Computed values

Q: What does r²SCAN+rVV10 give for glassy Nb–Ta–O (15.1 at.% Nb, 13.4 at.% Ta and 71.4 at.% O) (remark: a learned potential made the glass; the cells have voids)?
A: The electronic dielectric constant is 4.20 and the static dielectric constant is 21.1.

Q: What does r²SCAN+rVV10 give for glassy Ti–Ta–O (24 at.% Ti, 8 at.% Ta and 68 at.% O) (remark: a learned potential made the glass)?
A: The mean Born charge (O) is -2.62 e, the mean Born charge (Ta) is 6.52 e and the mean Born charge (Ti) is 5.29 e.